Crystal  Space group  System  Theory  Result
Co4 Fe1 Pd1  P3m1  -  r2SCAN  magnetization M 1.7 μ_B/atom
Au4 Cu1 Ga2 Zn1  P4/mmm  using the Rh4CuZnGa2 cell parameters  r2SCAN  electronic density of states near the Fermi level (within about 0.2 eV) 0.205 states/eV per atom